{"compound": "SnSe", "system": "ultrathin sheet", "method": "PBE", "lowest optical-branch frequency at the BZ center (negative for an imaginary mode) [cm^-1]": 46.89}